Computed values

r²SCAN+rVV10 predicts that PtTe₂F (No. 12) (at 300 kelvin) has a lattice thermal conductivity within one 100 nm grain (a) of 0.91 W/(m K), a lattice thermal conductivity within one 100 nm grain (b) of 7.4 W/(m K) and a lattice thermal conductivity within one 100 nm grain (c) of 2.0 W/(m K).